Simulation summary

Crystal & Space group & Theory & Result \\
\hline
WCu2O4 & #2 & r2SCAN & E_above_hull 54 meV per atom; cohesion energy 5.36 eV/atom; D_calc 7.10 g/cm³; formation energy per atom including spin-orbit coupling -1.480 eV/atom \\
C10H6N2S3 & #4 & r2SCAN+rVV10 & E_above_hull 274 meV per atom; cohesion energy 5.12 eV/atom; D_calc 1.69 g/cm³ \\
C8H10CuN8O6 & #2 & r2SCAN+rVV10 & E_above_hull 399 meV per atom; cohesion energy 4.58 eV/atom; D_calc 1.96 g/cm³ \\
Ca2(PO4)Br & Pbcm & r2SCAN & E_above_hull 0.0 meV per atom; cohesion energy 5.54 eV/atom; D_calc 3.57 g/cm³ \\